Simulation summary

Task: estimate the HSE06 result for monoclinic ordered PbZr0.5Ti0.5O3 (Pm).
Answer: calculated band gap Eg 3.50 eV

Q: What does r²SCAN give for orthorhombic Sr4Zr3O10 (Pbca)?
A: The modulus of elasticity in shear is 73.1 GPa, the Young's modulus is 187 GPa, the ν is 0.28, the density ρ is 5.27 g/cm^3, the incompressibility K is 144 GPa and the elastic anisotropy index Aᵁ is 0.08.